DFT results

* AlB2-type magnesium diboride, Zr on the Mg site, 12.5% Zr: N12 mean density of states in a window of roughly ±0.4 eV centred on E_F 0.221 states/eV per atom
* Zn6S5Se (C222, No. 21): Stillinger-Weber (force field) bulk modulus K 78 GPa
* BeZnS2, (11-20) film, about 7 Å thick ({110} on the underlying cubic axes), with Se for the outermost S: GGA-PBEsol E_vac − E_CBM 3.21 eV
* ScGa2AlN4 (Ama2, No. 40): r²SCAN atomic volume 11.9 Å³ per atom
* Ir2PtNiAl4 (P4mm, No. 99): r²SCAN mean density of states in a window of roughly ±0.2 eV centred on E_F 0.243 states/eV per atom
* A15 Mo3Si (Pm-3n), Al substituting for Mo, 1 in 24: GGA-PBEsol mean density of states in a window of roughly ±0.4 eV centred on E_F 0.488 states/eV per atom
* MnPt3Sb8 (R-3), (0001) surface, 3.7 Å film: HSE (remark: not the ground state; doubtful: it includes the strain energy of another functional's geometry) surface energy σ 0.56 J/m²
* Rb2ZrCl4Br2 (010) surface (C2/m, No. 12), 3.6 Å film: r²SCAN surface energy σ 0.11 J/m²
* ordered PdTe1.25S0.75 (P3m1, No. 156), neutral Pd vacancy (site 4 of 4), 36-atom cell: r2SCAN+rVV10 mean density of states in a window of roughly ±0.4 eV centred on E_F 0.459 states/eV per atom
* K8Sc4In4PO15 (Cm, No. 8): GGA-PBEsol maximum local spin moment 0.437 μ_B
* CrIr3 (Pm-3m, No. 221), vanadium on the Cr site, 1 in 8: r²SCAN mean density of states in a window of roughly ±0.4 eV centred on E_F 0.711 states/eV per atom, DOS spin polarization near E_F 34.59 %, net spin magnetic moment per cell 10.2 μ_B, maximum local spin moment 2.432 μ_B
* WPd4 (001) surface (I4/m, No. 87), 7.6 Å film: DFT-LDA vacuum work function 5.28 eV
* Sc2O (001) surface (I41/amd, No. 141), 12.0 Å film: vdW-DF-cx computed energy band gap 0.00 eV
* Sr5Bi2O2 (P4/mmm, No. 123), F on the O site, 1 in 8: HSE (remark: doubtful) computed largest eigenvalue gap in the neighborhood of the Fermi level 1.204 eV
* V3PO7 (11-20) surface (R3m, No. 160), 8.0 Å film: HSE maximum local spin moment 1.636 μ_B
* TaSe4 (110) surface (P4/mcc, No. 124), 16.7 Å film: r²SCAN mean distance to the closest neighbouring atom 2.521 Å, distance between the top and bottom atomic planes of the slab 16.50 Å, shortest interatomic distance 2.336 Å
* Rh3In (I4/mmm, No. 139), Ge on the In site, 1 in 8: PET-OMAD-S (machine-learned potential) energy of substitution -0.53 eV
* Al6PAs3Sb2 (P3m1, No. 156), neutral As vacancy (site 1 of 3), 48-atom cell: DFT-LDA computed occupied-unoccupied gap 0.000 eV
* Ni2Si (dinickel silicide) (Pmmn, No. 59): HSE mean density of states in a window of roughly ±0.2 eV centred on E_F 0.234 states/eV per atom
* Ca4Zn2N2BiSb (I4/mmm, No. 139): HSE (remark: doubtful: it includes the strain energy of another functional's geometry) energy of mixing ΔE_mix (reference states: Ca2ZnNSb and Ca2ZnNBi, both in space group P4/mmm) 0.961 meV atom⁻¹
* BaTiO3 (C2221), S substituting for O (site 3 of 5), 1 in 18: r²SCAN (remark: doubtful) energy of substitution 3.53 eV
* Mo3Al2C (001) surface (P4132, No. 213), 5.1 Å film: HSE (remark: doubtful: it includes the strain energy of another functional's geometry) surface energy σ 2.68 J/m²
* KRhSe2 (R-3m, No. 166): HSE computed largest eigenvalue gap in the neighborhood of the Fermi level 1.800 eV, computed occupied-unoccupied gap 1.800 eV
* LaTa2Ir2 (I4/mmm): GGA-PBEsol c33 218.1 GPa, c44 52.00 GPa, ν_H 0.344